Simulation summary

| crystal | symmetry | case | functional | remark | result |
|---|---|---|---|---|---|
| Hf-alloyed anatase TiO2 with 3 Hf on the Ti sublattice per 8 formula units | - | single quasirandom supercell with P2 symmetry at zero stress, a ≤ b along the ideal anatase axes | r²SCAN+rVV10 | not checked against measurements | length of lattice vector a 3.849 Å; b 3.849 Å; c-axis lattice constant 9.953 Å; V per formula unit 36.87 Å3; maximum absolute deviation of the lattice angles α, β, γ from 90° 0.1 deg |
| magnesium-doped wurtzite BeO (4.17% of cation sites) | - | fully relaxed, single Be46Mg2O48 SQS | LDA | not checked against measurements | unit-cell dimension a 2.690 Å; c-axis lattice parameter 4.358 Å |
| Pca2_1 HfO2:(Al,Sc) with 3.12% Al and 3.12% Sc on the cation sublattice and 1.56% charge-compensating V_O on the O sublattice | - | fully relaxed, single Hf30AlScO63 SQS | LDA | not checked against measurements | unit-cell dimension a 5.176 Å; lattice parameter b 4.972 Å; c-axis lattice parameter 4.987 Å |
| strontium- and fluorine-doped TiO2 anatase (1 Sr in place of titanium and 2 F in place of oxygen in 8 formula units) | - | energetically most favorable arrangement found, stress-free (P-42m), referred to the ideal anatase cell with a ≤ b | PBEsol | not checked against measurements | length of lattice vector a 3.788 Å; b 3.788 Å; c-axis lattice constant 10.498 Å; V per formula unit 37.66 Å3 |
| zinc blende GaN co-doped with 25% Ca and 25% Zr on the cation sites | - | fully relaxed, single Ga24Ca12Zr12N48 SQS | r²SCAN | not checked against measurements | unit-cell dimension a 4.812 Å |
| zinc blende ZnO doped with 50% Ca on the cation sites | - | fully relaxed, single Zn24Ca24O48 SQS | r²SCAN | not checked against measurements | unit-cell dimension a 4.857 Å |
| polar orthorhombic ZrO2 (space group 29) with a cation-site Ce fraction of 6.25% | - | fully relaxed, single Zr30Ce2O64 SQS | HSE06 | not checked against measurements | unit-cell dimension a 5.287 Å; lattice parameter b 5.082 Å; c-axis lattice parameter 5.109 Å |
| Li2PdGa | F-43m, cubic | - | RPBE | - | length of lattice vector a 6.176 Å |